With PBE, we obtain for the (11-20) surface of NaLaOSe (R3m) (6.0 Å film) an E_surf of 0.55 J/m².
With PBE, we obtain for the wurtzite LiBr (10-10) surface (thickness t = 3.6 Å) (remark: doubtful: it includes the strain energy of another functional's geometry) an E_surf of 0.13 J/m².
With PBE, we obtain for the (100) surface of TeSe (C2) (11.1 Å film) (remark: doubtful: it includes the strain energy of another functional's geometry) an E_surf of 0.43 J/m².
With PBEsol, we obtain for the PtCu6 (100) surface (C2/m) (thickness t = 4.3 Å) (remark: doubtful: it includes the strain energy of another functional's geometry) an E_surf of 1.71 J/m².
Calculations on the MgZnO2 (11-20) surface (P3m1) (thickness t = 8.2 Å) with PBE+D3 (remark: doubtful: it includes the strain energy of another functional's geometry) yield an E_surf of 1.44 J/m².
Calculations on the Ge7C (010) surface (Cm) (thickness t = 9.5 Å) with PBE+D3 (remark: doubtful: it includes the strain energy of another functional's geometry) yield an E_surf of 0.91 J/m².
With r²SCAN, we obtain for the hexagonal PrH3O3 (0001) surface (thickness t = 3.7 Å) (remark: doubtful: it includes the strain energy of another functional's geometry) an E_surf of 0.53 J/m².
Calculations on the Ba (111) surface (Fm-3m) (thickness t = 10.7 Å) with PET-OMat-S (machine-learned potential) yield an E_surf of 0.19 J/m².
Calculations on the Na2Zn (101) surface (I4/mcm) (thickness t = 9.0 Å) with PBE yield an E_surf of 0.27 J/m².
Calculations on the InAlNSb (11-20) surface (R3m) (thickness t = 7.7 Å) with PET-OMAD-S (machine-learned potential) yield an E_surf of 0.33 J/m².
With PBE, we obtain for the (100) surface of ZrNiGe2 (Pmn21) (3.9 Å film) an E_surf of 1.16 J/m².
With PBE, we obtain for the Ru2Rh (001) surface (C2/c) (thickness t = 4.2 Å) (remark: doubtful: it includes the strain energy of another functional's geometry) an E_surf of 2.34 J/m².